monoclinic InSe in C2/m, sheet, 1 layer by PBE+D3(BJ) -> ionization potential 5.44 eV